Computed values

According to HSE06, the In–H complex (In_{Hf}–Hᵢ) in baddeleyite-type hafnium(IV) oxide (charge +1, spin 1/2, about C1 symmetry, nucleus: In with 6 O at 2.07 to 2.33 Å, part of the defect, 2.51 Å from the atom with the most spin) (remark: the isotropic part lacks core polarization) has an isotropic hyperfine coupling constant a_iso for ¹¹⁵In of -120 MHz and an axial component of the ¹¹⁵In hyperfine tensor, (A∥ − a_iso)/2 of 2.30 MHz. At the PBEsol on HSE06 geometries level, C on O's site in bixbyite In2O3 (Ia-3) (charge +3, spin 1/2, about C1 symmetry, nucleus: In with 5 O at 2.11 to 2.18 Å, 3.32 Å from the atom with the most spin) (remark: this charge is never the stable one; the isotropic part lacks core polarization) shows an isotropic hyperfine coupling constant a_iso for ¹¹⁵In of 807 MHz and an axial component of the ¹¹⁵In hyperfine tensor, (A∥ − a_iso)/2 of 20.9 MHz. At the r2SCAN on HSE06 geometries level, Li on Zn's site next to W on In's site in InGaZnO4 (P2/m) (Ga and Zn ordered in rows, charge +1, spin 1/2, on the In site with 6 O at a mean 2.19 Å, about C1 symmetry, nucleus: In with 6 O at 2.13 to 2.29 Å, 3.34 Å from the atom with the most spin) (remark: sensitive to the k-mesh; the isotropic part lacks core polarization) shows an isotropic hyperfine coupling constant a_iso for ¹¹⁵In of 521 MHz and an axial component of the ¹¹⁵In hyperfine tensor, (A∥ − a_iso)/2 of 5.68 MHz. At the DD-PBE0 on HSE06 geometries level, an As-for-In substitution (As_{In}) in cubic indium monophosphide (F4̄3m) (charge +1, spin 1/2, about Td symmetry, nucleus: In with 4 P at 2.56 Å, 4.97 Å from the atom with the most spin, mean of 12 alike) (remark: the isotropic part lacks core polarization) shows an isotropic hyperfine coupling constant a_iso for ¹¹⁵In of -3.67 MHz and an axial component of the ¹¹⁵In hyperfine tensor, (A∥ − a_iso)/2 of -0.12 MHz.